Computed values

Ga₂O₃ (amorphous), Ga atom (bonded to 4 O; 3.82 Å from the defect) at an O vacancy (charge 0; the missing O was bonded to 3 Ga; nearest metals Ga at 1.7 Å, Ga at 1.7 Å, Ga at 2.1 Å, Ga at 3.1 Å and Ga at 3.2 Å) by LAK on r2SCAN geometries (remark: such values missed their lab check; a learned potential made the glass; the sign means little, as η is near 1) -> ⁷¹Ga quadrupole coupling constant (C_Q) 22.1 MHz
gallium nitride (space group P6₃mc), ordered substitutional alloy with Mg occupying 1/8 of the Ga sites, wurtzite-type, uncharged Ga₇MgN₈ cell in space group P3m1, [0001] tensile loading with all other stresses relaxed to zero by DFT-r2SCAN (remark: run without spin, though a magnetic state lies lower at the highest stress) -> volumetric strain at a tensile strain of 13.6% 9.7 %, volumetric strain at a tensile strain of 15% 11.2 %
clean TiN(100) after substituting O for N at 1.4 nm⁻², recoil ejection of Ti from the surface, kick along the outward normal to Ti, 4 Ti-N and 1 Ti-O bonds to the surface, 0.20 Å below the highest atom, 0.71 nm² cell at 0 K by r2SCAN molecular dynamics (remark: not checked against measurements; the free atom's calculated spin isn't the real one's; from the kinematics of one elastic head-on hit from behind, so not a sputtering threshold) -> minimum incident He ion energy to reach the recoil threshold 30.3 eV, minimum incident Ne ion energy to reach the recoil threshold 10.3 eV, minimum incident Ar ion energy to reach the recoil threshold 8.69 eV, minimum incident Kr ion energy to reach the recoil threshold 9.32 eV, minimum incident Xe ion energy to reach the recoil threshold 11.0 eV, electron beam energy at the knock-on threshold 162 keV
Ge dangling bond (backed by two O and one Ge) with Sb in place of the Ge near the interface of GeO2 on Ge(001) (model 2), at a depth of 1.2 Å in amorphous GeO₂ from interface 1 by DFT-r2SCAN (remark: one site in one model; not checked against measurements) -> passivation reaction energy (negative if exothermic) exchanging atoms with rhombohedral Sb and Ge (Fermi level at mid-gap of Ge) -0.33 eV
α-Al₂O₃(0001) originally bare, then O → 2 Cl substitution at 5.1 per nm², recoil ejection of AlCl from the surface, kick along the outward normal to the group fragment of 1 Al and 1 Cl as a whole with ligands that it shared with its neighbours, which has 2 Al-O, 2 Al-Cl and 1 Cl-Al bonds to the surface and whose Al lies 4.32 Å below the highest atom, 1.37 nm² cell at 0 K by DFT-r2SCAN (remark: not checked against measurements) -> frozen-atom removal energy (to take neutral fragment of 1 Al and 1 Cl far away with every atom frozen) 10.61 eV
antipolar orthorhombic (Pbca) ZrO2 with uncompensated vacancies on 1.56% of the O sites, clamped to the polar phase's (111) plane at +2% biaxial strain, in its own lowest orientation, Zr32O63 cell by HSE06 on r2SCAN+rVV10 geometries (remark: not checked against measurements) -> calculated bandgap (counting any defect levels) 2.13 eV
zinc-blende gallium phosphide, osmium substitutional on gallium, charge 0, spin 1/2, about C3v symmetry, nucleus: P with 4 Ga at 2.36 Å, 5.88 Å from the atom with the most spin, mean of 3 alike by DFT-HSE06 -> integrated spin magnetization in the atom's Voronoi volume 0.011 electrons, PAW-sphere s spin population of the atom 0.002 electrons, site-projected net spin of p character (PAW sphere) 0.005 electrons
m-hafnium oxide, niobium substitutional on hafnium paired with a lanthanum substitutional on hafnium, charge +1, spin 1/2, about C1 symmetry, nucleus: Hf with 7 O at 2.00 to 2.42 Å, 2.2 Å from the atom with the most spin by DFT-HSE06 (remark: the isotropic part lacks core polarization) -> A_iso(¹⁷⁷Hf) -24.9 MHz, ¹⁷⁷Hf dipolar HFC A_dip (A∥ = A_iso + 2A_dip) -1.02 MHz
Zn_5 on Si(111) terminated with 1 ML CH₃, counted as one CH₃ per top Si atom, most stable cluster geometry obtained, surface reaction not included by rev-vdW-DF2 (remark: the same calculation in r2SCAN+rVV10 missed its lab check) -> energy gain per atom on clustering of isolated adatoms (positive if clustering is favourable) 0.15 eV, energy cost of splitting off one atom as an isolated adatom 0.15 eV, energy per atom relative to the bulk metal 0.86 eV, binding energy per atom relative to free atoms (positive = bound) 0.24 eV, dissociation energy into adsorbed 3-atom and 2-atom clusters 0.49 eV
(101) surface of α-cristobalite SiO₂ with 4.9 Q³ silanols/nm², band of the bend of OH bonded to Hf (mixed with the Hf-O stretch of OH bonded to Hf; torsion of OH bonded to Si; one mode per cell) at the reacting site after the step Hf-O-H* + InMe3 → Hf-O-InMe2* + CH4 (earlier: HfCl4 binds at O-H and loses Cl as HCl, then H2O replaces the grafted group's Cl with OH, releasing HCl (three times)), 1.6 nm² per periodic cell by r2SCAN+rVV10 (remark: such values missed their lab check in r2SCAN+rVV10; the product may have lower forms) -> vibrational frequency in the harmonic approximation 509 cm^-1, harmonic wavenumber after deuteration (H → D) 399 cm^-1
gaseous Mn(C2H4)(CO)2, name: dicarbonyl(ethylene)manganese by ωB97M-V//ωB97X-D3(BJ) (remark: not checked against measurements) -> adiabatic ionization energy 6.04 eV
the aqueous cleavage of the Ge-Si bond of Ge(SiH3)(OH)F-SiH3 (a cluster model of SiGe) by F⁻, 3 further explicit waters, etchant at 1 mol/L, associative path by PBE0-D3(BJ)/SMD//B3LYP-D4 (remark: this method missed its lab check; no saddle was found, so a constrained structure stands in for it) -> ΔG‡(TS1) vs. separated reactants (Ge–F formation, 25 °C) 39.4 kJ/mol
SiH(GeH₃)₂–OH + H2O (aqueous Si–O cleavage, SiGe cluster model), in neat water with 3 additional explicit waters, associative route by PBE0-D3(BJ)/SMD//B3LYP-D4 (remark: this method missed its lab check; in ωB97M-V/SMD it lies below a neighboring minimum, so is no barrier from that side) -> free energy of TS1 with respect to the isolated reactants at 25 °C (Si–O formation with 2 H transfers) 75.2 kJ/mol, free energy at 25 °C of the transition state TS2 for Si–O cleavage with 2-fold H transfer relative to the reactants at infinite separation 75.3 kJ/mol
amorphous multicomponent oxide with In, Ga and Zn cations in a mole ratio of 1:1:2, Ga atom (bonded to 4 O; 3.17 Å from the defect) at an O vacancy (charge +2; the missing O was bonded to 1 In and 2 Ga; nearest metals Ga at 1.8 Å, In at 2.4 Å, Ga at 2.7 Å, Ga at 3.2 Å and In at 3.6 Å) by HSE06 on r2SCAN geometries (remark: such values missed their lab check; a learned potential made the glass) -> ⁷¹Ga quadrupole coupling constant (C_Q) 20.5 MHz
cubic scandium oxide, zirconium substitutional on scandium, at the Sc site with 6 O neighbors (average distance 2.12 Å), spin moment 0 μB in the +1 charge state and 1 μB in the 0 charge state by DFT-HSE06 (remark: one charge is never the lowest (negative U)) -> total mass-weighted distortion ΔQ (+1/0) 2.35 amu^½ Å, maximum atomic displacement between charge states +1 and 0 0.16 Å
c-indium oxide, silicon substitutional on indium, In(S₆) site, q = +1 by PBEsol (partly with r2SCAN force constants) + T-matrix (remark: not checked against measurements; the defect's scattering is probably a little low; a charged defect's resonance can depend on the cell's size) -> lowest frequency of resonant phonon scattering, identified from phase shifts, sharp or broad 4.5 THz